| compound | space group | theory | result | lab value |
|---|---|---|---|---|
| (AsH3)(H2S)3(As4S4)4 | P1 | HSE06 | calculated least direct gap 2.52 eV | - |
| C11b NbSi2 | No. 139 | r2SCAN | formation energy -0.41 eV/atom | NbSi2 (P6222): formation enthalpy = -138 kJ/mol (298 K) |